Computed values

Ca<sub>3</sub>GeO(001) (Imma)/MgF<sub>2</sub>(110) (P4<sub>2</sub>/mnm) junction by r2SCAN+rVV10 with HSE06 band edges -> valence-band offset (film minus the substrate) 8.81 eV, conduction-band offset (film minus the substrate) -0.21 eV